We ran r2SCAN on Ba$_{2}$ZnN$_{2}$ (I4/mmm, no. 139) and found that its modulus of rigidity is 25 GPa and its Young's modulus of elasticity is 65 GPa.

We ran r2SCAN on NaIrCdH$_{6}$ (F-43m, no. 216) and found that its volume per atom is 9.3 Å³ per atom.

We ran r2SCAN+rVV10 on the Ba$_{2}$InAs$_{2}$F(100) surface (P4$_{2}$/mcm, no. 132) and found that its E$_{surf}$ is 0.62 J/m2.

We ran r2SCAN on Mn$_{11}$NiP$_{23}$N (P1, no. 1) (remark: the magnetic order is undecided) and found that its magnetic moment is 0.12 Bohr magnetons per atom.

When rhombohedral NaAsF6 (R-3) is calculated with r2SCAN, the volume per atom is 13.6 Å³ per atom.

When CaY2Be2P4ON10 (Pc) is calculated with r2SCAN, the ΔH$_{f}$ is -1.42 eV/atom.

We ran r2SCAN+rVV10 on Ba$_{3}$TaF$_{11}$ (Cmcm, no. 63) and found that its magnetic moment is 0.00 Bohr magnetons per atom.

When Li$_{2}$Ni$_{12}$As$_{7}$ (P-6, no. 174) is calculated with r2SCAN+rVV10, the ΔH$_{f}$ is -0.37 eV/atom.

We ran r2SCAN on BeAl$_{2}$SiO$_{6}$ (P2$_{1}$/c, no. 14) and found that its magnetic moment is 0.00 Bohr magnetons per atom.

When L10 CoNi is calculated with r2SCAN, the ρ$_{calc}$ is 9.19 g/cm³, the energy above the convex hull of competing phases is 12 meV per atom, the cohesive energy is 4.70 eV/atom and the Fermi-level density of states is 0.62 per eV per atom.

When InAlTe$_{2}$ (P6$_{3}$mc, no. 186) is calculated with r2SCAN+rVV10, the magnetic moment is 0.00 Bohr magnetons per atom.

When the (20-21) surface of LuHgHf2N2 (P63/mmc) is calculated with r2SCAN, the E$_{surf}$ is 1.73 J/m2.

We ran r2SCAN on Ag$_{7}$(SeO$_{3}$)$_{4}$ (P1, no. 1) and found that its ρ$_{calc}$ is 6.12 g/cm³, its energy above the convex hull of competing phases is 23 meV per atom, its cohesive energy is 3.34 eV/atom and its Fermi-level density of states is 0.26 per eV per atom.

When Cs12SiTe3F10 (Im-3m) is calculated with HSE06, the magnetic moment is 0.00 Bohr magnetons per atom.

When the (011) surface of TlBa2Ga3Te2Se6 (P2/m) is calculated with r2SCAN (remark: perhaps lowered by a distortion), the E$_{surf}$ is 0.26 J/m2.

When ThN$_{2}$ (C2/m, no. 12) is calculated with r2SCAN, the energy above the convex hull of competing phases is 27 meV per atom.